DFT results

monoclinic C1 Ge2 Si1 (space group Cm), +1.5% axial strain in the [001] direction; GFN1-xTB (tight binding); mean atomic volume: 17.4 Å³ per atom
rhombohedral Ag2 Cu3 (space group R-3m); EAM (force field); mean atomic volume: 14.4 Å³ per atom
trigonal C3 Nb4 Ta2 (space group P-3m1), -1.5% axial strain in the [1-100] direction; PBE; mean atomic volume: 14.0 Å³ per atom
Si3GeSn2 (space group Imm2); PBE; mean atomic volume: 25.9 Å³ per atom
orthorhombic Ag2 Au1 Bi2 (space group Cmce), at 2 gigapascals; PET-OMAD-S (machine-learned potential); mean atomic volume: 21.9 Å³ per atom
orthorhombic Hf1 O8 Ti1 Zr2 (space group Cmmm), (001) in-plane biaxial strain of -1%; PET-MAD-S 1.6 (machine-learned potential); mean atomic volume: 12.0 Å³ per atom
WMoSe4 (space group P-6m2), +2.4% biaxial strain in the (0001) plane; LDA; mean atomic volume: 20.1 Å³ per atom
orthorhombic Hf1 O8 Ti2 Zr1 (space group Cmm2), +1% axial strain in the [100] direction; AM05; mean atomic volume: 11.5 Å³ per atom